With hybrid DFT (HSE06), we obtain for the Sc–Cu complex (Sc<sub>Hf</sub>–Cu<sub>i</sub>) in monoclinic hafnia (charge +1, spin 1/2, about C1 symmetry, nucleus: Sc with 7 O at 2.05 to 2.33 Å and 1 Cu at 2.51 Å, part of the defect, 2.51 Å from the atom with the most spin) (remark: transition-metal guests' couplings missed their lab check) an a<sub>iso</sub>(⁴⁵Sc) of -5.02 MHz and an anisotropic hyperfine constant b of ⁴⁵Sc (A∥ = a + 2b) of 0.33 MHz.
With r2SCAN with HSE06 band edges, we obtain for O on the P site (O<sub>P</sub>) in InAl<sub>3</sub>P<sub>4</sub> (No. 215) (chemically ordered alloy) (remark: a further charge may be stable; this method missed its lab check) a highest thermodynamically stable charge state of 1 e and a lower limit of the stable charge states of -1 e.
With HISS, we obtain for oxygen vacancy in amorphous In–Zn–O (In:Zn = 2:1) (Δμ = 0 relative to ½O<sub>2</sub>, E<sub>F</sub> = CBM, sample 7 with 168 atoms) (remark: a learned potential made the glass; not checked against measurements) a formation energy of the energetically most favourable site, charge +2 of 2.10 eV.
Calculations on a coherent epitaxial Cu layer on clean c-TaN(100) (2 atomic layers) with r2SCAN+rVV10 (remark: includes a change of the substrate itself; a soft, vacancy-free slab, unlike the real crystal) yield a Bader atomic charge averaged over the first layer of -0.12 e.
With optB88-vdW on rev-vdW-DF2 geometries, we obtain for an ordered monolayer of the thiol C7H8S (R-SH → RS* + H*, R = benzyl, H* on a surface anion) on TiO<sub>2</sub> (anatase, (101) surface, no adsorbates) (packing density 2.58 molecules/nm², 1 per supercell) (remark: this kind of calculation missed its lab check; such changes were mostly too negative; protons moved, so the layer isn't quite the equation's product) a surface-dipole contribution to the work function change on coating (vacuum-level step, no band bending) of -1.16 eV.
Calculations on indium(III) arsenide (No. 216) ([100] tensile test under a steady hydrostatic tensile preload of 2 GPa, otherwise free to deform, stress and strain zeroed after preloading) with DFT (r2SCAN) (remark: not checked against measurements) yield an ideal tensile strength σ<sub>ideal</sub> at the first Cauchy stress maximum of 14.1 GPa and an engineering tensile strain at peak stress of 35 %.
Calculations on a shorted capacitor of tetragonal (P4mm) PbZr0.5Ti0.5O3 (001) between Co-ended CoAl(001) electrodes (17 cation planes thick, ending in PbO, ordered alloy, CsCl-type CoAl strained to fit the film, abrupt single-domain model) with r2SCAN+rVV10 (remark: not checked against measurements; sensitive to spin) yield a normal component of the electric field within the film (negative if directed against the polarisation) of -2.1 MV/cm.
Calculations on an interstitial N2 molecule in amorphous InGaZnO4 of low density (5.24 g/cm³) (mean over sites beside voids) with HSE06 (relaxed in HSE06) + transition-state theory with r2SCAN prefactors (remark: a learned potential made the glass; not checked against measurements; a lower hop is often missed; one hop doesn't show how mobile it is) yield a log10 of the per-second rate of N<sub>2</sub> relocation over the lowest barrier, 0 charge state, 100 °C of -13.2, a log10 of the per-second rate of N<sub>2</sub> relocation over the lowest barrier, 0 charge state, 250 °C of -6.1 and a log10 of the per-second rate of N<sub>2</sub> relocation over the lowest barrier, 0 charge state, 400 °C of -2.1.
Calculations on an ordered monolayer of the carboxylic acid C9H18O2 (R-COOH → RCOO* + H*, R = octyl, H* on a surface anion) on bare RuO2(110) with BEEF-vdW on rev-vdW-DF2 geometries (remark: not checked against measurements; r2SCAN+rVV10's magnetism here may be an artefact; a small difference, which magnifies errors; at one density or more, without spin, though the layer may be magnetic) yield a differential reaction energy per molecule from 2.55 to 3.40 molecules/nm² (negative = favorable) of -1.5 eV.
With r2SCAN+rVV10, we obtain for a shorted capacitor of polar (Pca21) Hf0.5Zr0.5O2 (001) on Ti-ended TiN(111) and under Ta(110) (8 cation planes thick, ordered alloy, rock-salt TiN and bcc Ta strained to fit the film, abrupt single-domain model, polarization counted from cubic fluorite, polarized away from the top interface, at the interface that the polarization points away from) (remark: not checked against measurements; the film became distorted at an interface) a number of contacts per unit area between film Zr and electrode Ta atoms of 12.6 per nm², a minimum distance between Zr in the film and Ta in the electrode of 3.07 Å and an average Zr–Ta contact length (Zr in the film, Ta in the electrode) of 3.37 Å.
Calculations on the gas-phase reaction Si(OCH<sub>3</sub>)<sub>4</sub> + CH<sub>3</sub>CH<sub>2</sub>OH → Si(OCH<sub>2</sub>CH<sub>3</sub>)(OCH<sub>3</sub>)<sub>3</sub> + CH<sub>3</sub>OH with ωB97M-V//ωB97X-D3(BJ) (remark: this method missed its lab check on activation energies) yield an enthalpy of activation at 298 K (singlet pathway, from separated reactants) of 77.8 kJ mol⁻¹.
Calculations on one impact of a neutral 50 eV Ar atom on (101) surface of α-cristobalite SiO<sub>2</sub> with a single-silanol density of 4.9 per nm² (incident along the normal, aimed at a point 0.1 Å from the highest Si atom, on a line that passes 0.87 Å from O at the top and 1.68 Å from H 0.1 Å above the top, slab at 0 K, depths below the host's highest atom, negative above it) with r2SCAN molecular dynamics (remark: one trajectory, not a mean) yield a net potential-energy increase ΔE<sub>p</sub> after 27.4 fs of 16.50 eV, a net potential-energy increase ΔE<sub>p</sub> after 37 fs of 21.12 eV, a net potential-energy increase ΔE<sub>p</sub> after 65.1 fs of 27.11 eV, a net potential-energy increase ΔE<sub>p</sub> after 91.9 fs of 25.84 eV, a net potential-energy increase ΔE<sub>p</sub> after 133.4 fs of 24.17 eV and a net potential-energy increase ΔE<sub>p</sub> after 161 fs of 24.06 eV.
With hybrid DFT (HSE06), we obtain for the C interstitial (C<sub>i</sub>) in baddeleyite (zirconium dioxide) (total magnetization (μB): 1 for q = -1, 0 for q = -2, metastable minimum for q = -1) (remark: one charge is never the lowest (negative U); the host also self-traps holes; such barriers missed their lab check, and real ones can be far lower) a Marcus-theory energy barrier to hole capture, initial charge -2 of 1.02 eV.
With HSE06 on r2SCAN geometries, we obtain for an O atom (bonded to 4 Zn; 3.37 Å from the defect) at an O vacancy (charge +2; the missing O was bonded to 1 Ga and 3 Zn; nearest metals Zn at 1.8 Å, Zn at 2.1 Å, Zn at 2.3 Å, Ga at 2.5 Å and Zn at 3.2 Å) in amorphous Ga-Zn oxide (Ga:Zn = 1:5) (remark: such values missed their lab check; a learned potential made the glass) a ¹⁷O NMR quadrupolar coupling parameter C_Q of 2.68 MHz.
With LAK + defect scattering theory, we obtain for the N–vacancy complex (N<sub>i</sub>–V<sub>Ca</sub>) in Al<sub>4</sub>Ca (No. 139) (remark: not checked against measurements; probably only metastable against splitting into two defects) an isotropic average of the dilute-limit defect resistivity per at.% of 43.1 μΩ cm per at.%.
With ωB97X-D3(BJ), we obtain for the product complex (PC) for Rh(NH<sub>2</sub>)<sub>2</sub>F<sub>4</sub> + NH<sub>3</sub> → Rh(NH<sub>2</sub>)<sub>3</sub>F<sub>3</sub> + HF (protolysis, gas phase) (multiplicity = 4) a length of the Rh–F bond that is cleaved in the reaction of 3.31 Å, a MBO(Rh–F) for the bond broken during the reaction of 0.00, a length of the H–N bond that is cleaved in the reaction of 2.75 Å, a MBO(H–N) for the bond broken during the reaction of 0.00, a r(Rh–N) for the bond made in the reaction of 1.93 Å and a bond order (Mayer) of the Rh–N bond formed on going from reactants to products of 0.88.